Computed values

Compound	Space group	System	Method	Result
TiCrIr6	P-6m2, No. 187	Ir-site Ni (site 2 of 2), site fraction 1/18	r2SCAN+rVV10	DOS within ~0.4 eV of EF 0.585 states/eV per atom
Nb2GaC MAX phase	-	Ga-site Fe, 12.5% Fe-doped	v2-sregTM	DOS within ~0.4 eV of EF 0.407 states/eV per atom; spin polarization near the Fermi level -0.47 %; highest spin magnetic moment among all atomic sites 2.704 μ_B
NbTi3O8	Cm, No. 8	O-site P (site 3 of 8), site fraction 1/24	r2SCAN	DOS within ~0.4 eV of EF 0.402 states/eV per atom
MgRhPdGa	F-43m, No. 216	neutral Ga-on-Pd antisite defect, simulation box of 32 atoms	OFR2	DOS within ~0.4 eV of EF 0.425 states/eV per atom
Y2Zr2N3	P-1, No. 2	neutral Zr-on-Y antisite defect, simulation box of 35 atoms	r2SCAN	DOS within ~0.4 eV of EF 0.359 states/eV per atom
Sc3RuGa2Al3	P31m, No. 157	-	optB88-vdW	DOS within ~0.4 eV of EF 0.558 states/eV per atom
CrB-type ScSi	Cmcm	Ti substituting for Sc, 1 in 14	HSE06	DOS within ~0.4 eV of EF 0.374 states/eV per atom
La3InSn3	P-1, No. 2	neutral La vacancy defect (8-fold site), simulation box of 28 atoms	LDA	DOS within ~0.4 eV of EF 0.640 states/eV per atom